Computed values

TiWO5 (space group Pmn21), -0.5% biaxial strain in the (001) plane by DFT (PBE) => longest W–neighbour distance in the first coordination sphere 2.160 Å, lattice strain perpendicular to the (001) planes 0.420 %